Computed values

We ran G0W0@HSE06 on GeNb2Te4 [No. 14] (start: HSE06) and found that its minimum direct G0W0 band gap (HSE06 starting point) is 0.60 eV and its E_g^dir − E_g (HSE06+G0W0) is 0.34 eV. We ran G0W0@HSE06 on Hg3ZnTe4 [I-42m] (start: HSE06) and found that its minimum direct G0W0 band gap (HSE06 starting point) is 0.60 eV and its E_g^dir − E_g (HSE06+G0W0) is 0.00 eV.